DFT results

Q: What does r²SCAN+rVV10 give for LiInTe2 (space group P3m1)?
A: The hole conductivity effective mass (directional harmonic mean) is 0.396 m_e.